Q: What does DFT (PBEsol) give for orthorhombic antipolar HfO2 (space group No. 61, Pbca) containing indium on 6.25% and niobium on 6.25% of its cation sites (σ = 0, single SQS configuration, Hf28In2Nb2O64) (remark: not checked against measurements)?
A: The shortest edge of the pseudocubic cell is 4.989 Å, the middle edge of the pseudocubic cell is 5.047 Å and the longest edge of the pseudocubic cell is 5.216 Å.